Simulation summary

[r²SCAN] LiPt2Y (space group No. 139): volume = 17.6 Å³ per atom